First-principles data

When hexagonal intermetallic HfMnNi6 (P63/mmc) is calculated with r²SCAN, the cell volume per atom is 11.9 Å3/atom.

When monoclinic manganese niobium vanadium oxide (MnNbVO6) (Cm) is calculated with r²SCAN+U, the maximum spin moment within an atomic sphere is 4.13 μB.

When trigonal sodium strontium neptunium chloride (NaSrNpCl6) (P-31c) is calculated with r²SCAN+U, the formation energy is -2.43 eV/atom.

We ran r²SCAN+U on triclinic vanadium oxide (V2O3) (P1) and found that its elastic constant C11 is 323 GPa, its elastic constant C12 is 162 GPa, its elastic constant C13 is 154 GPa, its elastic constant C22 is 282 GPa, its elastic constant C23 is 174 GPa and its elastic constant C33 is 400 GPa.